| crystal | case | method | remark | result |
|---|---|---|---|---|
| H_i near the a-Al$_2$O$_3$/a-SiO$_2$ interface | 3.6 Å deep in the amorphous SiO$_2$ measured from interface #1, number of bonds: 1 to O for charge +1 e, 1 to Si for charge -1 e | HSE06 hybrid DFT | one site in one model; this method missed its lab check | one third of the trace of the 1H hyperfine tensor A, atom with the most spin, charge state 0 1457.6 MHz |
| O-vacancy defect with H and F added, near the a-Al$_2$O$_3$/a-InGaZnO$_4$ heterointerface | 5.1 Å from interface 1 on the amorphous Al$_2$O$_3$ side | HSE06 hybrid DFT | one site in one model; this method missed its lab check | one third of the trace of the 1H hyperfine tensor A, atom with the most spin, charge state +1 1120.0 MHz |